Simulation summary

CFe4Ga2Mn2 (P4/mmm)
functional: r2SCAN+SOC
DOS within ~0.4 eV of E_F: 0.557 states/eV per atom
maximum site-projected spin moment: 3.291 Bohr magnetons
highest atom-resolved orbital moment m_L in absolute value: 0.054 Bohr magnetons

Al8CaSr3 (P3m1), tin-on-aluminum substitution (site 1 of 4), 1 out of 24
functional: r2SCAN+SOC
DOS within ~0.4 eV of E_F: 0.457 states/eV per atom

Br4Cl2Cs2Ru (I4/mmm)
functional: mTASK
DOS within ~0.4 eV of E_F: 0.216 states/eV per atom
spin polarization near the Fermi level: -99.86 %
maximum site-projected spin moment: 1.705 Bohr magnetons

FeGaMo (P-62m), vanadium-on-molybdenum substitution, 1 out of 9
functional: DFT-PBEsol
remark: doubtful: the average over energy may be far from the value at the Fermi level itself, and can even change the other way
DOS within ~0.4 eV of E_F: 0.557 states/eV per atom

AlPtTi (P6_3/mmc), neutral vacancy on the titanium sublattice, 36-atom host supercell
functional: DFT-r2SCAN
DOS within ~0.4 eV of E_F: 0.688 states/eV per atom

HfTi3Al2 (P-3m1)
functional: r2SCAN+SOC
DOS within ~0.4 eV of E_F: 0.925 states/eV per atom

AsPd2SnSr (Cmme)
functional: r2SCAN-L
DOS within ~0.4 eV of E_F: 0.493 states/eV per atom

Ca3Ga4Ru4 (I-43m)
functional: MS-PBEl
DOS within ~0.4 eV of E_F: 0.587 states/eV per atom

Co4MoTi5 (P4/mmm)
functional: HSE12s
DOS within ~0.4 eV of E_F: 0.621 states/eV per atom

AlGa3Zn3 (R-3), neutral vacancy on the aluminum sublattice, 28-atom host supercell
functional: DFT-r2SCAN
DOS within ~0.4 eV of E_F: 0.291 states/eV per atom

MnAl (Pm-3m), Ni substituting for Al, 1 in 16
functional: DFT-PBEsol
DOS within ~0.4 eV of E_F: 1.014 states/eV per atom
spin polarization near the Fermi level: -67.43 %
total spin magnetic moment of the cell: 31.34 Bohr magnetons
maximum site-projected spin moment: 2.027 Bohr magnetons

L12 PdCu3 (Pm-3m), As substituting for Cu, 1 in 24
functional: DFT-r2SCAN
DOS within ~0.4 eV of E_F: 0.293 states/eV per atom

Cs2PbCrCl6 (I4/m), Au substituting for Pb, 1 in 4
functional: DFT-HSE06
DOS within ~0.4 eV of E_F: 0.053 states/eV per atom
spin polarization near the Fermi level: 100 %
total spin magnetic moment of the cell: 15 Bohr magnetons
maximum site-projected spin moment: 3.570 Bohr magnetons

HfMo2Si8W (Cmmm), neutral vacancy on the silicon sublattice (next to 4 Mo, 5 Si and 1 W), 24-atom host supercell
functional: DFT-r2SCAN
DOS within ~0.4 eV of E_F: 0.382 states/eV per atom

W
functional: rev-vdW-DF2
DOS within ~0.4 eV of E_F: 0.465 states/eV per atom

GaIr2Y5 (Fmmm), hafnium-on-yttrium substitution (3-fold site), 1 out of 20
functional: DFT-r2SCAN
DOS within ~0.4 eV of E_F: 0.878 states/eV per atom